First-principles data

We ran transition-state theory on optB88-vdW//r2SCAN+rVV10 on the reaction RuO3(OH)* + H2 → (RuO3(OH)·H2)* (with its H-H bond parted) on AlN(0001), with NH2 on three in four of the top Al atoms and NH3 on the rest, carrying the product of N-H* + RuO4 → N-RuO3(OH)* (lateral cell area 1.00 nm², under 10 Pa of gas) (remark: not checked against measurements; a higher saddle may lie on the way; the polar slab has an unscreened field; the reference surface relaxed to a lower form; the surface rearranged as it relaxed) and found that its log10 of the reaction probability at 250 °C is -8.2.
We ran transition-state theory on r2SCAN+rVV10 on the reaction [C5H4N]* + Ru(PhEt)(Et-chd) → [C5H4N]Ru(PhEt)* + Et-chd (Ru(PhEt)(Et-chd) = (1-ethyl-1,4-cyclohexadiene)(ethylbenzene)ruthenium) at a full inhibitor layer of pyridine (bound by pyridine → C5H4N* + ½ H2; 4.5 per nm²) on bare (100) face of TiN (lateral cell area 1.78 nm², under 10 Pa of gas) (remark: not checked against measurements; from a constrained structure, not a true saddle; with estimated vibrations) and found that its log10 of the reaction probability at 250 °C is -59.1.
We ran transition-state theory with Eckart tunneling on ωB97M-V//ωB97X-D3(BJ) on the gas-phase reaction MoCl5 + HOSiH2OSiH2OH → Mo(OSiH2OSiH2OH)Cl4 + HCl (path: proton relay through the neighboring OH; second reactant: a molecular model of a pair of neighbouring silanols; surface modeled: silica) (remark: not checked against measurements; the direct proton transfer may be lower; overstated, as the saddle lies below the reactants) and found that its log10 P_rxn (per collision, T = 100 °C, high-pressure limit) is -5.7, its log10 P_rxn (per collision, T = 200 °C, high-pressure limit) is -6.1, its log10 P_rxn (per collision, T = 300 °C, high-pressure limit) is -6.4 and its log10 P_rxn (per collision, T = 400 °C, high-pressure limit) is -6.6.
When the gas-phase ligand exchange Si(CH3)3(N(CH3)2) + BH3 → SiH(CH3)3 + BH2N(CH3)2 is calculated with transition-state theory with Eckart tunneling on ωB97M-V//ωB97X-D3(BJ) (remark: not checked against measurements; overstated, as the saddle lies below the reactants), the log10 P_rxn (per collision, T = 100 °C, high-pressure limit) is -1.5, the log10 P_rxn (per collision, T = 200 °C, high-pressure limit) is -2.4, the log10 P_rxn (per collision, T = 300 °C, high-pressure limit) is -2.9 and the log10 P_rxn (per collision, T = 400 °C, high-pressure limit) is -3.3.
We ran transition-state theory with Eckart tunneling on ωB97M-V//ωB97X-D3(BJ) on the gas-phase oxidative addition RhCl(CO) + H2 → RhH2Cl(CO) (remark: this method missed its lab check on rates; spin-contaminated; needs a change of spin, so may be far slower; may be far slower at low pressure) and found that its log10 of the singlet-channel reaction efficiency k/k_coll at 100 °C in the high-pressure limit is -2.9, its log10 of the singlet-channel reaction efficiency k/k_coll at 200 °C in the high-pressure limit is -2.3, its log10 of the singlet-channel reaction efficiency k/k_coll at 300 °C in the high-pressure limit is -1.8 and its log10 of the singlet-channel reaction efficiency k/k_coll at 400 °C in the high-pressure limit is -1.5.
When the reaction Mo(C6H6)2 → Mo(C6H6)* + C6H6 on H-terminated Si(100)-(2×1), one H per surface dimer atom (lateral cell area 1.18 nm², under 10 Pa of gas) is calculated with transition-state theory on r2SCAN+rVV10 (remark: this method missed its lab check on sticking probabilities; a lower path may exist; a structure isn't fully relaxed; other bonds change too; the saddle covers only part of the step), the log10 of the reaction probability at 250 °C is -14.1.
When the reaction Hf(MeCp)2Me(OMe) → C14H19HfO* + H* (by C-H scission; Hf(MeCp)2Me(OMe) = methoxo(methyl)bis(methylcyclopentadienyl)hafnium) at a full inhibitor layer of acetic acid (bound by AcOH → C2H3O2* + ½ H2; 7.4 per nm²) on bare W(110) surface (lateral cell area 1.48 nm², under 10 Pa of gas) is calculated with transition-state theory on rev-vdW-DF2//r2SCAN+rVV10 (remark: not checked against measurements; from a constrained structure, not a true saddle; the inhibitors move aside, over an unknown barrier; with estimated vibrations), the log10 of the reaction probability at 250 °C is -49.6.
When the formation of RuO₃(OH)₂ from RuO₄ and H₂O via gas-phase addition is calculated with transition-state theory with Eckart tunneling on ωB97M-V//ωB97X-D3(BJ) (remark: not checked against measurements; may be far slower at low pressure), the log10 P_rxn (per collision, T = 100 °C, high-pressure limit) is -22.1, the log10 P_rxn (per collision, T = 200 °C, high-pressure limit) is -18.2, the log10 P_rxn (per collision, T = 300 °C, high-pressure limit) is -15.7 and the log10 P_rxn (per collision, T = 400 °C, high-pressure limit) is -13.8.
We ran transition-state theory with Eckart tunneling on ωB97M-V//ωB97X-D3(BJ) on the gas-phase protolysis Cu(hfac)(vtms) + HCl → Cu(vtms)Cl + Hhfac (Hhfac: hexafluoroacetylacetone (enol), hfac: hexafluoroacetylacetonate, vtms: vinyltrimethylsilane, SiC5H12) (remark: this method missed its lab check on rates) and found that its log10 P_rxn (per collision, T = 100 °C, high-pressure limit) is -5.3, its log10 P_rxn (per collision, T = 200 °C, high-pressure limit) is -5.2, its log10 P_rxn (per collision, T = 300 °C, high-pressure limit) is -5.1 and its log10 P_rxn (per collision, T = 400 °C, high-pressure limit) is -5.0.
We ran transition-state theory on optB88-vdW//r2SCAN+rVV10 on the reaction HfCp2Me2 → HfC12H16* (in which its Hf-C bond parts; HfCp2Me2 = bis(cyclopentadienyl)dimethylhafnium) on model native oxide of Mo: a-MoO₃, 4.1 OH nm⁻² (lateral cell area 1.46 nm², under 10 Pa of gas) (remark: r2SCAN+rVV10 missed its lab check on sticking probabilities; a spin crossing wasn't calculated; an upper limit; no saddle was found; one patch of a glass that a learned potential made) and found that its log10 of the reaction probability at 250 °C is 0.0.
We ran transition-state theory with Eckart tunneling on ωB97M-V//ωB97X-D3(BJ) on the gas-phase reaction HfCl4 + B(OH)(OSiH3)2 → Hf(OB(OSiH3)2)Cl3 + HCl (second reactant: a molecular model of boron's hydroxyl; surface modeled: silica) (remark: not checked against measurements; another of the model's groups binds in the highest saddle, which may lie too low) and found that its log10 P_rxn (per collision, T = 100 °C, high-pressure limit) is -5.7, its log10 P_rxn (per collision, T = 200 °C, high-pressure limit) is -5.8, its log10 P_rxn (per collision, T = 300 °C, high-pressure limit) is -5.8 and its log10 P_rxn (per collision, T = 400 °C, high-pressure limit) is -5.8.
We ran transition-state theory with Eckart tunneling on ωB97M-V//ωB97X-D3(BJ) on the vapor-phase conversion of TiBr₄ and SiH₂Cl₂ into TiBr₃Cl and SiH₂BrCl by exchange of ligands (remark: not checked against measurements) and found that its log10 P_rxn (per collision, T = 100 °C, high-pressure limit) is -20.0, its log10 P_rxn (per collision, T = 200 °C, high-pressure limit) is -16.9, its log10 P_rxn (per collision, T = 300 °C, high-pressure limit) is -14.8 and its log10 P_rxn (per collision, T = 400 °C, high-pressure limit) is -13.3.
We ran transition-state theory on rev-vdW-DF2//r2SCAN+rVV10 on the reaction [C4H9O3P]H* + Hf(NMe2)4 → [C4H9O3P]Hf(NMe2)3* + HNMe2 (Hf(NMe2)4 = tetrakis(dimethylamido)hafnium) at a full inhibitor layer of butylphosphonic acid (bound by BuPO3H2 + OH* → PC4H10O3* + H2O; 3.4 per nm²), less one molecule per cell, on amorphous SiO₂ with 4.1 OH/nm² (lateral cell area 1.45 nm², under 10 Pa of gas) (remark: not checked against measurements; an upper limit; one patch of a glass that a learned potential made; the slab has a lower form; with estimated vibrations) and found that its log10 of the reaction probability at 250 °C is 0.0.
When the gas-phase reaction RuO4 + SiCl(OSiH3)3 → RuO3(OSi(OSiH3)3)Cl (second reactant: a molecular model of a chloride; surface modeled: silica) is calculated with transition-state theory with Eckart tunneling on ωB97M-V//ωB97X-D3(BJ) (remark: not checked against measurements), the log10 P_rxn (per collision, T = 100 °C, high-pressure limit) is -25.3, the log10 P_rxn (per collision, T = 200 °C, high-pressure limit) is -21.3, the log10 P_rxn (per collision, T = 300 °C, high-pressure limit) is -18.7 and the log10 P_rxn (per collision, T = 400 °C, high-pressure limit) is -16.8.
We ran transition-state theory with Eckart tunneling on ωB97M-V//ωB97X-D3(BJ) on the gas-phase ligand exchange BCl3 + Al(CH3)3 → BCl2CH3 + Al(CH3)2Cl (remark: not checked against measurements; overstated, as the saddle lies below the reactants) and found that its log10 P_rxn (per collision, T = 100 °C, high-pressure limit) is -5.8, its log10 P_rxn (per collision, T = 200 °C, high-pressure limit) is -5.7, its log10 P_rxn (per collision, T = 300 °C, high-pressure limit) is -5.5 and its log10 P_rxn (per collision, T = 400 °C, high-pressure limit) is -5.4.
When the gas-phase protolysis Ir(EtCp)(chd) + HCl → Ir(chd)Cl + EtCpH (EtCpH: 1-ethylcyclopentadiene, chd: 1,3-cyclohexadiene) is calculated with transition-state theory with Eckart tunneling on ωB97M-V//ωB97X-D3(BJ) (remark: this method missed its lab check on rates), the log10 P_rxn (per collision, T = 100 °C, high-pressure limit) is -20.7, the log10 P_rxn (per collision, T = 200 °C, high-pressure limit) is -17.3, the log10 P_rxn (per collision, T = 300 °C, high-pressure limit) is -15.0 and the log10 P_rxn (per collision, T = 400 °C, high-pressure limit) is -13.4.
We ran transition-state theory with Eckart tunneling on ωB97M-V//ωB97X-D3(BJ) on the gas-phase reaction MoH2Cp2 + Si(OH)2(OSiH3)2 → MoH(OSi(OH)(OSiH3)2)Cp2 + H2 (second reactant: a molecular model of a geminal silanol; surface modeled: silica) (remark: not checked against measurements) and found that its log10 P_rxn (per collision, T = 100 °C, high-pressure limit) is -27.8, its log10 P_rxn (per collision, T = 200 °C, high-pressure limit) is -23.4, its log10 P_rxn (per collision, T = 300 °C, high-pressure limit) is -20.5 and its log10 P_rxn (per collision, T = 400 °C, high-pressure limit) is -18.4.
When the reaction OH* + AcOH → OAc* + H2O (AcOH = acetic acid) on hydroxylated (-111) surface of monoclinic ZrO₂, with 4.5 bridging OH groups per nm² (lateral cell area 1.33 nm², under 10 Pa of gas) is calculated with transition-state theory on rev-vdW-DF2//r2SCAN+rVV10 (remark: this method missed its lab check on sticking probabilities; an upper limit; no saddle was found), the log10 of the reaction probability at 250 °C is 0.0.
We ran transition-state theory on r2SCAN+rVV10 on the reaction HfI4 → HfI3* + I* at a full inhibitor layer of ethanol (bound by EtOH → C2H5O* + ½ H2; 4.7 per nm²) on bare Cu(111) (1.48 nm² cell, gas at 10 Pa) (remark: not checked against measurements; from a constrained structure, not a true saddle; includes a rearrangement of the surface; the inhibitors move aside, over an unknown barrier; with estimated vibrations) and found that its log10 of the reaction probability at 250 °C is 0.0.
When the vapor-phase conversion of MoO₂Cl₂ and CO to MoOCl₂ and CO₂ via oxygen transfer is calculated with transition-state theory with Eckart tunneling on ωB97M-V//ωB97X-D3(BJ) (remark: this method missed its lab check on rates; needs a change of spin, so may be far slower), the log10 of the singlet-channel reaction efficiency k/k_coll at 100 °C in the high-pressure limit is -23.1, the log10 of the singlet-channel reaction efficiency k/k_coll at 200 °C in the high-pressure limit is -19.1, the log10 of the singlet-channel reaction efficiency k/k_coll at 300 °C in the high-pressure limit is -16.5 and the log10 of the singlet-channel reaction efficiency k/k_coll at 400 °C in the high-pressure limit is -14.7.
We ran transition-state theory on HSE06-D3(BJ)//r2SCAN+rVV10 on the reaction O-H* + Zr(NMe2)4 → O-Zr(NMe2)3* + HNMe2 (Zr(NMe2)4 = tetrakis(dimethylamido)zirconium) on amorphous HfO2 with 6.7 OH per nm² (1.19 nm² cell, gas at 10 Pa) (remark: r2SCAN+rVV10 missed its lab check on sticking probabilities; an upper limit; no saddle was found; one patch of a glass that a learned potential made; with estimated vibrations) and found that its log10 of the reaction probability at 250 °C is 0.0.
When the reaction MoOF4 → MoOF3* + F* on bare Mo(110) surface (lateral cell area 1.12 nm², under 10 Pa of gas) is calculated with transition-state theory on rev-vdW-DF2//r2SCAN+rVV10 (remark: this method missed its lab check on sticking probabilities; an upper limit; no saddle was found), the log10 of the reaction probability at 250 °C is 0.0.
When the reaction Mo(PhEt)2 → Mo(PhEt)* + PhEt* (Mo(PhEt)2 = bis(ethylbenzene)molybdenum) on bare Pt(111) (1.07 nm² cell, gas at 10 Pa) is calculated with transition-state theory on rev-vdW-DF2//r2SCAN+rVV10 (remark: this method missed its lab check on sticking probabilities; a structure isn't fully relaxed; from a constrained structure, not a true saddle; its electronic state is in doubt; with estimated vibrations), the log10 of the reaction probability at 250 °C is 0.0.
We ran transition-state theory with Eckart tunneling on ωB97M-V//ωB97X-D3(BJ) on the vapor-phase conversion of Rh(CH₂CHCH₂)₃ and SiH₂Cl₂ into Rh(CH₂CHCH₂)₂Cl and SiH₂ClCH₂CHCH₂ by exchange of ligands (remark: not checked against measurements; part of the path wasn't followed, so the barrier may be higher) and found that its log10 P_rxn (per collision, T = 100 °C, high-pressure limit) is -15.8, its log10 P_rxn (per collision, T = 200 °C, high-pressure limit) is -13.8, its log10 P_rxn (per collision, T = 300 °C, high-pressure limit) is -12.5 and its log10 P_rxn (per collision, T = 400 °C, high-pressure limit) is -11.5.